Computed values

With harmonic transition-state theory on RPBE//rev-vdW-DF2, we obtain for decomposition of adsorbed SiH2OH to adsorbed SiH2 and adsorbed OH on the Ru(0001) surface (remark: a bond is so stretched that an adsorbate may be little more than its pieces; the barrier may be far too high, as the path may not begin at the reactant's lowest pose) a log10 kf(200 °C) in s⁻¹ of -2.4, a log10 kf(300 °C) in s⁻¹ of 0.1 and a log10 kf(400 °C) in s⁻¹ of 1.8.